HgZn6S5Se2 (No. 8), substitutional N impurity at the S site (NS) (site 1 of 5), site fraction 1/15; HSE06 hybrid DFT; substitution energy E_sub: 3.86 eV
Pd9Sn2Bi (No. 123), substitutional Zn impurity at the Sn site (ZnSn), site fraction 1/4; r²SCAN+SOC (remark: doubtful: it includes the strain energy of another functional's geometry); substitution energy E_sub: 0.38 eV
La2NiCuGe4 (C2), Pb substituting for Ge (site 2 of 4), 1 in 16; r²SCAN+rVV10+SOC (remark: doubtful: it includes the strain energy of another functional's geometry); substitution energy E_sub: 0.92 eV
Ba3ZrRu2O9 (No. 194), substitutional Cr impurity at the Ru site (CrRu), site fraction 1/4; GGA-PBEsol (remark: doubtful); substitution energy E_sub: -2.91 eV
Ag3SnSe4 (I-42m), Cd substituting for Ag (site 2 of 2), 1 in 12; r²SCAN+SOC (remark: doubtful: it includes the strain energy of another functional's geometry); substitution energy E_sub: -1.52 eV
Sc2AgAl2 (P4/mbm), Pt substituting for Ag, 1 in 6; r2SCAN meta-GGA; substitution energy E_sub: -2.09 eV
SrGeOSe2 (No. 19), substitutional La impurity at the Sr site (LaSr), site fraction 1/8; r2SCAN meta-GGA; substitution energy E_sub: 0.54 eV
Nb3Mo3SnGe (No. 146), substitutional In impurity at the Sn site (InSn), site fraction 1/4; PET-OMAD-S (machine-learned potential); substitution energy E_sub: 0.67 eV
LiLaGe2 (Pnma), Si substituting for Ge (4-fold site), 1 in 16; r2SCAN meta-GGA; substitution energy E_sub: 0.25 eV
SrNiCuSi (No. 187), substitutional Au impurity at the Cu site (AuCu), site fraction 1/8; SG4 (remark: doubtful: it includes the strain energy of another functional's geometry); substitution energy E_sub: -0.20 eV
tetragonal scheelite BiVO4 (I41/a), Ni substituting for V, 1 in 4; r²SCAN+rVV10; substitution energy E_sub: 9.07 eV
TaWS2Se2 (No. 156), substitutional In impurity at the W site (InW), site fraction 1/4; SevenNet-l3i5 (machine-learned potential) (remark: doubtful: it includes the strain energy of another functional's geometry); substitution energy E_sub: 2.54 eV
WB (No. 15), substitutional Pb impurity at the W site (PbW), site fraction 1/14; DFT-LDA (remark: doubtful: it includes the strain energy of another functional's geometry); substitution energy E_sub: 7.26 eV
Mg2Pd8Zn (No. 65), substitutional Li impurity at the Mg site (LiMg), site fraction 1/6; r²SCAN+SOC (remark: doubtful: it includes the strain energy of another functional's geometry); substitution energy E_sub: 0.92 eV
In2GaP2Sb (No. 44), substitutional Pb impurity at the Ga site (PbGa), site fraction 1/5; SG4 (remark: doubtful: it includes the strain energy of another functional's geometry); substitution energy E_sub: 1.74 eV
In3Ga3PAs5 (No. 6), substitutional Sn impurity at the In site (SnIn) (next to 2 As and 2 P), site fraction 1/6; SCAN+rVV10 (remark: doubtful: it includes the strain energy of another functional's geometry); substitution energy E_sub: 1.24 eV
TaW3S2Se6 (No. 156), substitutional As impurity at the S site (AsS) (site 2 of 2), site fraction 1/6; HSE06+D3(BJ) (remark: doubtful: it includes the strain energy of another functional's geometry); substitution energy E_sub: 2.20 eV
Zr7C2N5 (No. 2), substitutional P impurity at the N site (PN) (site 1 of 3), site fraction 1/10; r²SCAN+D3(BJ) (remark: doubtful: it includes the strain energy of another functional's geometry); substitution energy E_sub: 2.90 eV
AlSb (F-43m), Hg substituting for Al, 1 in 27; r²SCAN+rVV10; substitution energy E_sub: 1.32 eV
PtAg3 (No. 187), substitutional Pd impurity at the Pt site (PdPt), site fraction 1/9; vdW-DF2 (remark: doubtful: it includes the strain energy of another functional's geometry); substitution energy E_sub: -0.08 eV
V3Si (C2), Ga substituting for Si, 1 in 8; mBEEF (remark: doubtful: it includes the strain energy of another functional's geometry); substitution energy E_sub: 1.16 eV
theta-TaN (No. 187), substitutional Pd impurity at the Ta site (PdTa), site fraction 1/18; r2SCAN meta-GGA; substitution energy E_sub: 4.28 eV
cubic Laves phase NbCr2, substitutional Cu impurity at the Cr site (CuCr), site fraction 1/16; HSE06 hybrid DFT; substitution energy E_sub: -0.19 eV
Mn2FeSi (No. 139), substitutional Bi impurity at the Si site (BiSi), site fraction 1/8; GGA-PBEsol (remark: doubtful); substitution energy E_sub: 4.11 eV